Calculated properties

[PET-MAD-S 1.6 (machine-learned potential)] CaLa4Ag5(110) surface (space group P4/mmm), 7.8 Å thin film: surface formation energy = 0.78 J/m^2
[DFT (r2SCAN)] Ru2NiCu (space group P4/mmm), (110) surface, 9.0 Å film: computed VBM–CBM gap = 0.00 eV
[DFT (LDA)] MgSc2Pt2 (space group P4/mbm), (100) surface, 11.2 Å film: WF = 3.16 eV
[DFT (PBEsol)] ordered Hg0.5Zn0.5S0.75Te0.25 (space group P3m1) (remark: without LO-TO splitting): highest-frequency Γ mode without LO–TO splitting = 317 1/cm
[PET-OMat-S (machine-learned potential)] Ag2GeS2Te (space group Cmc21): V/N = 25.8 A^3/atom
[r²SCAN+rVV10] Y3InO (space group P63/mmc), H_i^0 defect, cell size N_atoms = 30: average DOS within approximately ±0.4 eV of the Fermi level = 0.721 states/eV per atom
[DFT (PBEsol)] Cd5S3Te2 (space group Imm2): computed smallest valence-to-conduction band gap at the same k-point = 0.210 eV
[DFT (r2SCAN)] TiPd7Cu4(10-10) surface (space group P-3m1), 11.1 Å thin film (remark: doubtful: the cell's symmetry or starting geometry may have kept it from a lower structure): average DOS within approximately ±0.2 eV of the Fermi level = 0.488 states/eV per atom
[vdW-DF-C09] LaY2B6 (space group R-3m): average DOS within approximately ±0.4 eV of the Fermi level = 0.420 states/eV per atom
[DFT (PBEsol)] BiSb3SeTe5, Bi_Te^0 defect (site 3 of 5) in a sheet, cell size N_atoms = 20: vertical height h between the lowest and highest atoms = 7.476 Å, average nearest-neighbor outward relaxation at the defect site = -0.017 Å, largest atomic shift in the host crystal = 0.056 Å
[DFT (r2SCAN)] ScAl3Ge2Se2 (space group I4/mmm): heat of formation = -0.41 eV atom⁻¹
[MACE-MPA-0 (machine-learned potential)] ordered In0.375Ga0.625P (space group Amm2), Li_i^0 defect, 32-site supercell, all Δμ = 0 relative to the elemental phases: E_f = -0.07 eV
[PET-OMat-S (machine-learned potential)] Pt3Al (space group I4/mcm), Ta_Al defect, 1-in-8 replacement: substitutional energy = -0.44 eV
[DFT (PBEsol)] Sr3Ca4 (space group I4/mmm): V/N = 45.0 A^3/atom
[OFR2] Cd3Zn4Te7 (space group R3m), V_Te^0 defect (site 6 of 7), cell size N_atoms = 42: computed maximum gap around the Fermi energy = 1.000 eV, computed occupied-unoccupied gap = 1.000 eV
[DFT (PBEsol)] HfCoPt2 (space group P4/mmm), Au_Pt defect, with 6.25% gold: unit-cell parameter a = 3.865 Å, unit-cell parameter c = 3.933 Å, ⟨d_NN⟩ (dopant site, 12-fold coordination) = 2.768 Å, relative change in mean atomic volume = 0.341 %